La2Zn2O5 (lanthanum zinc oxide) (Pnma), N incorporated on the O sublattice (NO), crystallographic site 4c, frac. coords. [0.4, 0.25, 0.88]; r2SCAN with HSE06 band edges (remark: further charges may be stable); emission width at 300 K (electron capture at charge 0) 0.53 eV
BaAu2SnS4 (barium gold tin sulfide) (C2221), Sn antisite on the Ba site (SnBa), under the most favorable growth conditions for the defect; r2SCAN+rVV10 with HSE06 band edges (remark: further charges may be stable); formation energy with Fermi level at valence band top (charge 0) 1.00 eV
Zn2SnO4 (dizinc stannate) (Cmmm), native O interstitial (O_{i}), under the most favorable growth conditions for the defect; r2SCAN with HSE06 band edges (remark: further charges may be stable); formation energy with Fermi level in mid gap 2.94 eV
monoclinic HfO2 (P21/c), F on O's site next to S on O's site; DFT-HSE06 (remark: F_O–S_O(+7) is lower with its parts further apart; F_O–S_O(+7) may not be converged; S_O(+8) may not be converged; a level of F_O–S_O may be missing); binding energy (positive if they attract) (Fermi level at the host's own trapped hole's level) -1.71 eV
β-trisilicon tetranitride, O–Al complex (O_{i}–Al_{Si}); DFT-HSE06 (remark: the host may rearrange around Al_Si–O_i(-3)); net spin moment (charge -3) 0 μB
MgCdSi2P4 (I-4), Li on Mg's site; r2SCAN with HSE06 band edges (remark: further charges may be stable); transition level above valence band (0/-1) 0.20 eV; transition level below conduction band (0/-1) 1.91 eV
Hf2Ge0.25Ni0.75 (I4/mcm), configurationally random alloy; DFT-r2SCAN; energy of formation -0.39 eV/atom
altaite (lead monotelluride), Pb antisite on the Te site (PbTe); r2SCAN+rVV10 with HSE06 band edges; emission width at 300 K (hole capture at charge +3) 0.21 eV
C4H14MnN8O6(121) surface (P-1), terminated by O over H, from the bulk band edges; DFT-HSE06; ionization energy 6.58 eV
YRuSi (Pnma), (001) surface, ending in Y over Si; DFT-r2SCAN; surface energy 1.67 J/m2
diopside (calcium magnesium disilicate), Pr incorporated on the Ca sublattice (PrCa); DFT-HSE06 (remark: 4f levels left out); transition level above valence band (-2/-3) 6.94 eV; transition level below conduction band (-2/-3) 0.07 eV
MgSnN2 (magnesium tin nitride) (I-42d), Pr incorporated on the Mg sublattice (PrMg); r2SCAN with HSE06 band edges (remark: 4f levels left out); transition level above valence band (+1/0) 2.15 eV; transition level below conduction band (+1/0) 0.03 eV